DFT results

Crystal	Symmetry	Case	Method	Result
Ca4PCl5	C2/m	+1% uniaxial strain along [100]	DFT-r2SCAN	volume 28 A^3/atom
Ta₂CO	P-3m1, No. 164	-	HSEsol+SOC	DOS within ~0.2 eV of E_F 0.288 states/eV per atom